Computed values

When an O atom (bonded to 1 In, 1 Ga and 1 Zn; 3.60 Å from the defect) at an O vacancy (charge +2; the missing O was bonded to 1 In, 2 Ga and 1 Zn; nearest metals Ga at 2.3 Å, In at 2.4 Å, Ga at 2.5 Å, Ga at 2.8 Å and Zn at 2.9 Å) in InGaZnO₄ in the amorphous state is calculated with LAK on r²SCAN geometries (remark: such values missed their lab check; a learned potential made the glass), the ¹⁷O QCC (C_Q) is 4.39 MHz.

When SiH4 adsorbed on α-quartz SiO2(10-10) with 7.6 vicinal silanols per nm² (coverage 0.76 per nm², intact) is calculated with r²SCAN+rVV10, the energy cost of deforming the surface to its adsorbed geometry is 0.00 eV, the energy cost of distorting the adsorbate from its free geometry to its adsorbed geometry is 0.00 eV, the interaction energy of adsorbate and substrate frozen in their adsorbed geometries is -0.22 eV, the E_ads,nl (nonlocal dispersion part of the adsorption energy) is -0.13 eV, the zero-point vibrational energy difference upon adsorption is 0.04 eV and the highest harmonic wavenumber of the adsorbate is 2245 1/cm.